compound & case & functional & remark & Φ_bare [eV] \\
\hline
clean Al(111) & ordered monolayer of the carboxylic acid C12H22O2 (R-COOH → RCOO* + ½ H2, R = undec-10-enyl), grafting density 3.63 molecules/nm², 1 per simulation cell & BEEF-vdW on rev-vdW-DF2 geometries & not checked against measurements & 4.29 \\